DFT results

Calculations on K3Sr(BO3)2 (No. 164) with r2SCAN yield a site-resolved magnetic moment (O) of 0.11 μ_B.
With r2SCAN, we obtain for YNi4B (yttrium nickel boride) (No. 191) a K0 of 174 GPa.
With r2SCAN, we obtain for Mg5CuZn4 (P4/mmm) a λ at the reflectance dip of 500 nm and a reflectance at the dip minimum of 77 %.
Calculations on Ag3Sn2Si3P6 (I-43m) with r2SCAN yield a modulus of rigidity (G) of 39.0 GPa, a modulus of elasticity of 99.8 GPa, a Poisson's ratio σ of 0.28, a crystallographic density Dx of 4.90 g/cc, an inverse volume compressibility of 76.2 GPa and an elastic anisotropy index Aᵁ of 0.67.
Calculations on 1T-TiSeS (No. 156) with r2SCAN+rVV10 yield a λ at the reflectance dip of 480 nm and a reflectance at the dip minimum of 25 %.
Calculations on La3Mg2Sn (Cmmm) with r2SCAN yield a K0 of 40 GPa.
With r2SCAN, we obtain for antiperovskite Dy3AlC a R(450 nm) of 56 %, a R(550 nm) of 47 %, a R(633 nm) of 46 % and a R(650 nm) of 45 %.
Calculations on La4CuAu2Sb8 (lanthanum copper gold antimonide) (No. 121) with r2SCAN+rVV10 yield a L* of 74, a CIE 1976 a* coordinate of -3, a b* of -2 and a C* (CIELAB color) of 3.
With r2SCAN+rVV10, we obtain for niobium tetratelluride (No. 130) a ⟨q_Bader⟩(Nb) of 1.20 e and a ⟨q_Bader⟩(Te) of -0.30 e.
With r2SCAN, we obtain for intermetallic Ba5Mg4Au4 (No. 87) a Ba 5d PDOS at EF (states/eV/Ba atom) of 1.06 and an Au 5d PDOS at EF (states/eV/Au atom) of 0.054.
Calculations on Ti4AuC2 (titanium gold carbide) (No. 63) with r2SCAN yield a Ti 3d PDOS at EF (states/eV/Ti atom) of 0.72, an Au 5d PDOS at EF (states/eV/Au atom) of 0.15 and a C 2p PDOS at EF (states/eV/C atom) of 0.073.
Calculations on Ba4Mn3ScO12 (barium manganese scandium oxide) (No. 166) with r2SCAN+U yield a K0 of 125 GPa.